Calculated properties

Calculations on the gas-phase dissociative ionization e⁻ + ZrCpBr3 → ZrCpBr2⁺ + Br + 2 e⁻ with ωB97M-V//ωB97X-D3(BJ) (remark: not checked against measurements) yield a thermochemical threshold at 0 K of 10.81 eV. Calculations on the gas-phase reaction Si(NH2)3(NMe2) → Si(NH2)2(NMe2) + NH2 with a collision-limit estimate on ωB97M-V//PBE0-D3(BJ) (remark: not checked against measurements) yield a log10 k_∞ (s⁻¹), upper bound, 200 °C of -33.0, a log10 k_∞ (s⁻¹), upper bound, 300 °C of -23.8 and a log10 k_∞ (s⁻¹), upper bound, 400 °C of -17.4. Calculations on the Mo_i defect in trimolybdenum silicide (Mo3Si) (space group Pm-3n) (forcing a single Si atom off its regular site) with PBEsol + dilute-defect thermodynamics (remark: not checked against measurements) yield a low-T effective defect formation energy, E_f^eff, for the on-stoichiometry crystal of 7.90 eV. With r²SCAN ΔSCF, we obtain for a Zn atom (neighbours O at 1.94, 1.98 and 1.98 Å; H at 1.61 Å; nearest metal Zn at 2.82 Å; 1.61 Å from the defect) at interstitial H (charge -1; as H on metal; nearest metals Zn at 1.6 Å, Zn at 1.7 Å, In at 2.6 Å, Ga at 2.9 Å and Zn at 3.2 Å) in amorphous In-Ga-Zn oxide (In:Ga:Zn = 2:1:1) (remark: not checked against measurements; a learned potential made the glass; usually not the lowest form at this charge; includes a lasting rearrangement of the glass; without the cell's charged background, about 0.2 eV higher per unit of positive charge) a Zn 2p chemical shift in binding energy, referenced to the average of all Zn sites in the defect-free film of 0.26 eV. With r2SCAN meta-GGA, we obtain for Cu solute at the Σ5(310)[001] STGB in fcc Ir (solute at the Ir site with the most free volume, 1 atom per 0.94 nm²) (remark: this method missed its lab check) a segregation energy ΔE_seg from a bulk Ir substitutional site (negative if bound) of -0.23 eV. Calculations on a parallel bilayer of ZrSe2 on GaSe with its upper layer shifted 7/12 of the cell's long diagonal from AbbA AbC stacking (sites lettered from the bottom, anions in capitals, strained to a common lattice, AbbA BcA is at 1/3) with r²SCAN+rVV10 (remark: not checked against measurements) yield a ΔE relative to the AbbA BcA configuration of 19.10 meV per unit cell, a spacing of the atomic planes bounding the van der Waals gap of 3.300 Å and an electrostatic potential jump from the vacuum below to the vacuum above of -22.0 mV. With HSE06 on r²SCAN geometries, we obtain for an H atom (neighbours Ga at 1.60 Å (which has 3 O); nearest O at 2.59 and 2.65 Å) at an O vacancy holding one H (charge +1; as H on metal; the missing O was bonded to 1 In and 3 Ga; nearest metals Ga at 1.6 Å, Ga at 2.3 Å, In at 2.4 Å, Ga at 2.5 Å and Ga at 3.1 Å) in amorphous 1:3:2 indium-gallium-zinc oxide (remark: such values missed their lab check, which had only other elements; a learned potential made the glass) an electric quadrupole coupling constant C_Q of the ²H nucleus of 0.070 MHz and a quadrupole asymmetry parameter η of 0.03. Calculations on SiH2I* → SiH2* + I* on the Si-terminated tetragonal WSi2(112) surface with optB88-vdW//rev-vdW-DF2 (remark: not checked against measurements) yield a reaction energy with each species adsorbed separately of -0.48 eV. With HISS + transition-state theory with r²SCAN prefactors, we obtain for an O vacancy holding two H in amorphous Ga2O3 (mean over sites) (remark: a learned potential made the glass; not checked against measurements) a log10 of the lowest-barrier hop rate per second, two H on metals → one H on metal + hydroxyl, charge 0, 100 °C of -6.4, a log10 of the lowest-barrier hop rate per second, two H on metals → one H on metal + hydroxyl, charge 0, 250 °C of -0.8 and a log10 of the lowest-barrier hop rate per second, two H on metals → one H on metal + hydroxyl, charge 0, 400 °C of 2.4. Calculations on antipolar orthorhombic (Pbca) ZrO2 doped with 6.25 cat.% Ce (epitaxial constraint: polar phase (111), biaxial strain -3%, orientation of lowest energy for this phase, 1 SQS, Zr30Ce2O64) with DFT (PBEsol) (remark: not checked against measurements) yield an energy relative to the polar orthorhombic Pca2_1 film of -9.2 meV per formula unit. With PBE0-D3(BJ)//ωB97X-D3(BJ), we obtain for the gas-phase ion-pair dissociation e⁻ + BClBr2 → BBr2⁺ + Cl⁻ + e⁻ (remark: not checked against measurements) a thermochemical threshold at 0 K of 8.66 eV. With r²SCAN on HSE06 geometries, we obtain for the Ga_N defect in hexagonal gallium nitride (charge 0, spin 1, about C3v symmetry, nucleus: Ga with 4 Ga at 2.22 to 2.31 Å, part of the defect and with the most spin) a C_Q(⁶⁹Ga) of -83.5 MHz and a local spin population from Voronoi analysis of 0.666 electrons. With r²SCAN+rVV10//rev-vdW-DF2, we obtain for the reaction Si3H8* + Cl* → SiH3SiH2SiH2* + HCl* on Si-terminated C54-TiSi2(111) precovered with 10.3 Cl per nm² (slab area 1.36 × 10⁻¹⁴ cm² per cell) (remark: not checked against measurements; the surface itself rearranges; the layer rearranges into a lower form than its reference; an adsorbed state may be short-lived; it may split as it lands; the layer has a lower arrangement that the search missed; may include a further rebuilding of the surface) a reaction energy with each species adsorbed separately of 0.92 eV. With r2SCAN meta-GGA, we obtain for the 24 Ga atoms in amorphous InGaZnO4 of low density (5.24 g/cm³) (defect-free, quenched sample 3) (remark: such values missed their lab check; a learned potential made the glass) an avg. ⁷¹Ga QCC magnitude (C_Q, all sites) of 16.7 MHz, a mean absolute ⁷¹Ga quadrupolar coupling constant C_Q over the 21 sites coordinated by 4 O atoms of 17.0 MHz and a mean absolute ⁷¹Ga quadrupolar coupling constant C_Q over the 3 sites coordinated by 5 O atoms of 14.7 MHz. Calculations on one V atom on defect-free freestanding single-layer 1T-PtS2 with HSE06+rVV10 on r²SCAN+rVV10 geometries (remark: the same calculation in r2SCAN+rVV10 missed its lab check) yield an E_ads at the most favorable site, referenced to the isolated atom, positive for binding of 4.13 eV and an energy at the penetration transition state, referenced to the free atom of -2.00 eV. Calculations on neutral aqueous hydrolysis of Ga(OH)2(H2O)–PH2 (a cluster mimicking GaP) at the Ga–P bond (pure-water hydrolysis, 3 explicit water molecules added) with ωB97M-V/C-PCM//B3LYP-D4 (remark: this method missed its lab check; includes the metal's uptake of water; the metal may hold too few waters) yield a Gibbs energy change ΔG for forming the prereaction complex from the separated reactants at 25 °C of -15.8 kJ/mol, a ΔG‡ of the first step (H transfer) measured from the separated reactants at 25 °C of 59.1 kJ/mol, a free energy of the intermediate with respect to the isolated reactants at 25 °C (bond unbroken, no new group on the metal center except water) of -2.0 kJ/mol and a G(product complex) − G(separated reactants) at 25 °C of -14.2 kJ/mol. With RPBE//rev-vdW-DF2, we obtain for adsorbed MoCl5 on Mo(111) (remark: the same calculation in rev-vdW-DF2 missed its lab check; some starts fell apart, so it may be short-lived) an adsorption energy, with more negative values meaning stronger binding of -4.98 eV and an E_form (ref. Mo(s), HCl(g), H2(g)) of -5.47 eV. With r²SCAN-D4//ωB97X-D3(BJ), we obtain for the reaction ReO3(NH2)(g) + e⁻ → ReO2(NH2)⁺(g) + O(g) + 2e⁻ (remark: not checked against measurements) a thermochemical threshold at 0 K of 15.01 eV. With HSE06 hybrid DFT, we obtain for the H_i defect in diamond (carbon) (charge 0, spin 1/2, about D3d symmetry, nucleus: C with 1 H at 1.13 Å and 3 C at 1.48 to 1.49 Å, with the most spin, mean of 2 alike) a ¹³C Fermi contact term a of 129 MHz, a b(¹³C) (where A∥ = a + 2b) of 52.0 MHz, a local spin population from Voronoi analysis of 0.340 electrons, a PAW-sphere s spin population of the atom of 0.026 electrons and a N_p↑ − N_p↓ in the atom's PAW sphere of 0.279 electrons. Calculations on vacant O site in amorphous In–Ga–Zn oxide (In:Ga:Zn = 4:1:1) (sample mean) with HSE06 hybrid DFT (remark: a learned potential made the glass; not checked against measurements) yield an E_m (long-range, from the deepest site), q = +2 of 1.39 eV. Calculations on the Si_Y defect in bixbyite yttria (Wyckoff 24d, CN = 6 (O), d_avg = 2.28 Å) with r2SCAN meta-GGA yield an unpaired electron count at charge +1 of 0.0 and an unpaired electron count at charge 0 of 1. Calculations on the gas-phase dissociation AlF3(SMe2) → AlF3 + Me2S with PBE0-D3(BJ)//ωB97X-D3(BJ) (remark: not checked against measurements) yield a 0 K bond dissociation energy of 1.34 eV. Calculations on aniline adsorbed on H-terminated 4H-SiC(0001) (one H per surface Si atom) (cell footprint 0.98 nm², gas pressure set to 10 Pa) with transition-state theory on HSE06-D3(BJ)//r²SCAN+rVV10 (remark: not checked against measurements; on the hexagonally stacked one of this polytype's two terraces) yield a base-10 logarithm of the equilibrium fractional coverage of the intact adsorbate at 250 °C, without reactions of -7.4. Calculations on electron-impact dissociative attachment of GaOF gas forming GaO and F⁻ with CCSD(T)//ωB97X-D3(BJ) (remark: not checked against measurements) yield a thermochemical threshold at 0 K of 1.41 eV.